Simulation summary

We ran ωB97M-V//PBE0-D3(BJ) on the gas-phase reaction Al(EtCp)I2 → AlI2 + EtCp (remark: not checked against measurements) and found that its reaction enthalpy at 298 K is 329.9 kJ mol⁻¹. We ran CCSD(T)//PBE0-D3(BJ) on the gas-phase reaction NbOCl3 → NbCl3 + O (remark: not checked against measurements) and found that its reaction enthalpy at 298 K is 734.7 kJ mol⁻¹. We ran PW6B95-D3(BJ)//ωB97X-D3(BJ) on the gas-phase ligand exchange MoO2(acac)2 + Si2H6 → MoH(O)2(acac) + CH3C(O)CHC(CH3)OSiH2SiH3 (acac: acetylacetonate) (remark: not checked against measurements) and found that its enthalpy of reaction at 298 K is 80.3 kJ mol⁻¹. When the abstraction MoF6(g) + H(g) → MoF5(g) + HF(g) is calculated with r2SCAN-D4//ωB97X-D3(BJ) (remark: the same calculation in ωB97M-V missed its lab check on transition metals' reaction enthalpies), the enthalpy of reaction at 298 K is -141.6 kJ mol⁻¹. We ran CCSD(T)//ωB97X-D3(BJ) on the gas-phase silylation RhCl3 + SiH4 → Rh(SiH3)Cl2 + HCl (remark: not checked against measurements; a ground state's spin is unsure; a large T1 diagnostic) and found that its enthalpy of reaction at 298 K is -94.0 kJ mol⁻¹. We ran r2SCAN-D4//ωB97X-D3(BJ) on the gas-phase oxidative addition RhCp(CO) + H2O → RhHCp(OH)(CO) (remark: the same calculation in ωB97M-V missed its lab check on transition metals' reaction enthalpies) and found that its enthalpy of reaction at 298 K is -67.7 kJ mol⁻¹. When the gas-phase reaction HfCp2Cl2 + cyclo[CH2SiH2CH2SiH2] → Hf(CH2SiH2CH2SiH2Cl)Cp2Cl (second reactant: a molecular model of a carbosilane ring of two Si; surface modeled: a low-k organosilicate) is calculated with PW6B95-D3(BJ)//ωB97X-D3(BJ) (remark: not checked against measurements), the enthalpy of reaction at 298 K is -11.3 kJ mol⁻¹. When the gas-phase reaction RhCl3 + NH3 → RhCl2(NH2) + HCl is calculated with r2SCAN-D4//PBE0-D3(BJ) (remark: not checked against measurements; a ground state's spin is unsure), the reaction enthalpy at 298 K is 2.0 kJ mol⁻¹.